DFT results

With r2SCAN meta-GGA, we obtain for Pb2Pd2U (I4/mmm) a density of states within about 0.4 eV of the Fermi energy of 0.780 states/eV per atom and a largest local spin magnetic moment μ_spin of 2.971 μB.